Simulation summary

With RPBE, we obtain for cubic Sn₃ZnO₄ in Pm-3m a volume of 16 Å³/atom.